compound  symmetry  case  functional  remark  density of states within about 0.2 eV of the Fermi level [states/eV per atom]
Sr2ZrVS6  No. 164  P = 4.5 GPa  PBEsol  -  0.322
CuGeO2  -  atomically thin sheet, lattice parameters set to CuSnO2 values  PBEsol  doubtful  0.236